First-principles data

Crystal, Space group, Method, Theoretical electronic band gap [eV]
C22H40N10O8, P-1, HSE06 hybrid DFT, 4.91
ZnBeSe2, P3m1, HSE06 hybrid DFT, 3.37
Cu3V(PO4)4, Pm, HSE06 hybrid DFT, 0.61
C8H8OS, P21/c, r2SCAN+rVV10, 2.16
Li4ICl3, Pmn21, HSE06 hybrid DFT, 6.10
ScPtSn, P-62m, r2SCAN meta-GGA, 0.00
Na2CdSnBr6, R3, r2SCAN+rVV10, 2.58
EuCd2I6, R-3m, HSE06 hybrid DFT, 2.15
Ag3CrO6, Cmc21, HSE06 hybrid DFT, 0.00
Y6In2CO, Fm-3m, r2SCAN meta-GGA, 0.00
ScHfWO6, P42nm, HSE06 hybrid DFT, 1.91
RbCdCrBr6, P312, HSE06 hybrid DFT, 3.19